First-principles data

* Co2PtNi (space group P4/mmm), neutral C interstitial, 32-atom cell: PBEsol largest host-atom relaxation distance 0.080 Å
* BaIrPtO6 (space group P312), neutral native platinum interstitial (Pt_i), 27-site supercell: r2SCAN largest host-atom relaxation distance 0.326 Å
* NbW3S7Se (space group P3m1), neutral native sulfur interstitial (S_i), 36-site supercell: r2SCAN+D3(BJ) (remark: doubtful: the cells may differ in a second way, such as a distortion that only some of them made, so their differences needn't come from the stated change) largest host-atom relaxation distance 1.558 Å
* Ta3W3Mo (space group Cm), neutral vacant tantalum site (VTa) (site 1 of 3), 28-site supercell: r2SCAN largest host-atom relaxation distance 0.110 Å
* CaAlSiN3 (space group P21), neutral He interstitial, 36-atom cell: HSE06 largest host-atom relaxation distance 0.153 Å
* rhombohedral ScF3 (space group R-3c), neutral interstitial hydrogen atom (H_i), 32-site supercell: PBEsol largest host-atom relaxation distance 0.048 Å
* Co3Cu2 (space group Cm), neutral interstitial nitrogen atom (N_i), 30-site supercell: r2SCAN largest host-atom relaxation distance 0.149 Å
* Ba3Fe2BiO9 (space group P-3m1), neutral vacant barium site (VBa) (site 1 of 2), 30-site supercell: r2SCAN largest host-atom relaxation distance 0.221 Å
* Si7C (space group I-42m), neutral vacant silicon site (VSi) (site 2 of 3), 32-site supercell: r2SCAN (remark: doubtful) largest host-atom relaxation distance 0.465 Å
* NaPdTl2F6 (space group I4/mmm), neutral native fluorine interstitial (F_i), 30-site supercell: r2SCAN largest host-atom relaxation distance 1.867 Å
* La3SeS2 (space group P-3m1), neutral native lanthanum interstitial (La_i), 24-site supercell: r2SCAN largest host-atom relaxation distance 0.373 Å
* MgInBi (space group F-43m), neutral native indium interstitial (In_i), 24-site supercell: r2SCAN largest host-atom relaxation distance 3.505 Å
* Cd10SSe5Te4 (space group P1), neutral interstitial copper atom (Cu_i), 40-site supercell: r2SCAN largest host-atom relaxation distance 0.244 Å
* Na2TiF6 (space group P-31m), neutral vacant fluorine site (VF), 27-site supercell: r2SCAN largest host-atom relaxation distance 0.315 Å
* Ba2Pt6AlP (space group R-3m), neutral native barium interstitial (Ba_i), 30-site supercell: r2SCAN largest host-atom relaxation distance 1.024 Å
* NbWIrO9 (space group P3), neutral native niobium interstitial (Nb_i), 36-site supercell: r2SCAN largest host-atom relaxation distance 0.740 Å
* cubic AlAs, neutral interstitial oxygen atom (O_i), 32-site supercell: r2SCAN largest host-atom relaxation distance 0.697 Å
* Zn6S2SeTe3 (space group Cm), neutral interstitial oxygen atom (O_i), 36-site supercell: r2SCAN (remark: doubtful: a label or description may not fit the structure that was computed) largest host-atom relaxation distance 0.726 Å
* LiSrP (space group P6_3/mmc), neutral native phosphorus interstitial (P_i), 24-site supercell: r2SCAN largest host-atom relaxation distance 1.008 Å
* Mg3Hf3Zr (space group P6_3/m), neutral native hafnium interstitial (Hf_i), 28-site supercell: r2SCAN largest host-atom relaxation distance 2.776 Å
* MgZn3W4O16 (space group P2), neutral native magnesium interstitial (Mg_i), 24-site supercell: r2SCAN largest host-atom relaxation distance 0.363 Å
* SnSi11 (space group C222), neutral interstitial lithium atom (Li_i), 48-site supercell: r2SCAN largest host-atom relaxation distance 0.062 Å
* ordered LaGa0.5Al3.5 (space group P4mm), neutral native gallium interstitial (Ga_i), 30-site supercell: r2SCAN largest host-atom relaxation distance 0.819 Å
* V3Mn2Al2 (space group R-3m), neutral vacant vanadium site (Va_V) (4-fold site), 28-site supercell: r2SCAN (remark: doubtful) largest host-atom relaxation distance 0.146 Å
* Na5H4F (space group R-3m), neutral native sodium interstitial (Na_i), 30-site supercell: r2SCAN largest host-atom relaxation distance 1.393 Å
* FeZnSnO4 (space group Imma), neutral interstitial argon atom (Ar_i), 28-site supercell: r2SCAN largest host-atom relaxation distance 0.278 Å
* BaYB12 (space group P4/mmm), neutral Y interstitial, 28-atom cell: r2SCAN largest host-atom relaxation distance 1.131 Å
* Ti3Pd5 (space group Ibam), neutral interstitial carbon atom (C_i), 32-site supercell: r2SCAN largest host-atom relaxation distance 0.464 Å
* I (space group P2/c), neutral interstitial copper atom (Cu_i), 32-site supercell: rVV10 largest host-atom relaxation distance 0.162 Å
* AsS (space group P2_12_12_1), neutral native sulfur interstitial (S_i), 32-site supercell: rVV10 largest host-atom relaxation distance 0.751 Å
* BaCu3S3 (space group R-3), neutral native barium interstitial (Ba_i), 28-site supercell: r2SCAN largest host-atom relaxation distance 0.052 Å
* CaTi2IrO8 (space group Cmmm), neutral O vacancy (next to 2 Ti), 24-atom cell: r2SCAN largest host-atom relaxation distance 0.728 Å